DFT results

OH-terminated SiO₂(101) (α-cristobalite, single silanols, 4.9 OH nm⁻²), etch step (*CH2)2(*O)SiF + HF(g) → (*CH2)2SiF2 + *OH (HF breaking the Si-O back bond; CH2 in place of two of the site's O neighbours), 1.63 nm² cell / r2SCAN+rVV10 / highest occupied level of the slab (before the step, relative to vacuum): -7.67 eV / lowest unoccupied level of the slab (before the step, relative to vacuum): -1.38 eV / change in the cell's outward dipole (at the transition state, from the surface before the step): -0.34 e Å
Si(100)(2×1)-Cl, one Cl atop each dimer atom, 1.18 nm² cell / HSE06//r2SCAN+rVV10 / highest occupied level of the slab (relative to vacuum): -6.52 eV / lowest unoccupied level of the slab (relative to vacuum): -4.80 eV
β-Si3N4(0001) with 6.0 OH and 6.0 NH per nm², etch step (*N)2(*NH)Si(OH) + HCl(g) → (*N)2(*NH)SiCl + H2O(g) (HCl replacing OH), 1.50 nm² cell / r2SCAN+rVV10 (remark: one edge is a state of the slab's back; the surface is metastable, as it has a lower form) / highest occupied level of the slab (before the step, relative to vacuum): -6.62 eV / lowest unoccupied level of the slab (before the step, relative to vacuum): -1.99 eV / highest occupied level of the slab (after the step, with any gaseous product gone, relative to vacuum): -6.57 eV